Computed values

r²SCAN+rVV10 run on bare Si(001)-2×1 surface, reaction AsH2C(CH3)3(g) → AsHC(CH3)3* + H* (dissociative adsorption) at neighbouring atoms of two dimers in one row (bare Si and bare Si), lateral cell area of 2.36 nm² (remark: the path was followed in a higher electronic state) finished: zero-point correction to the reaction energy (from the separated reactants to the product) = 0.02 eV